{"compound": "In3PAs2", "space_group": "I-4m2, tetragonal", "system": "lead-for-indium substitution (next to 4 As), doped with 16.7% lead and biaxially strained by -1.5% in the (001) plane", "method": "PBE+D3", "remark": "doubtful", "net spin magnetic moment per cell [μB]": 0.017, "highest spin magnetic moment among all atomic sites [μB]": 0.002}
{"compound": "ordered Al1.5Ga0.5O3", "space_group": "Cm, monoclinic", "system": "neutral aluminum-site vacancy (site 1 of 3), supercell of 30 atoms", "method": "DFT (PBE)", "net spin magnetic moment per cell [μB]": 3, "highest spin magnetic moment among all atomic sites [μB]": 0.477}